DFT results

Task: estimate the r2SCAN meta-GGA result for Li3(N3)Cl2 (C2/m).
Answer: ε(0) 9.6

Task: estimate the r²SCAN+rVV10 result for YTe2Se (Cmcm).
Answer: volume 27.8 Å³/atom